Computed values

We ran RPBE on a (101)-oriented surface of Ga₂GePt₃Si₃ (#44) (remark: on the Si side of (101), next to Pt and Si) and found that its final-state energy EFS for H₂ dissociation (adjacent fragments, RPBE) is 0.06 eV. When a (111)-oriented surface of CuGaPt₆ (#225) is calculated with RPBE (remark: on the Pt3Cu side of (111), next to Cu and Pt), the final-state energy EFS for H₂ dissociation (adjacent fragments, RPBE) is -0.64 eV. When a (100)-oriented surface of Cd₂Cu₃Ga (#213) is calculated with RPBE (remark: on (100), next to Cu and Ga), the final-state energy EFS for H₂ dissociation (adjacent fragments, RPBE) is 0.22 eV. When a (100)-oriented surface of AlCu₄Zn (#38) is calculated with RPBE (remark: on the Cu2Zn side of (100), next to Cu and Zn), the final-state energy EFS for H₂ dissociation (adjacent fragments, RPBE) is 0.59 eV.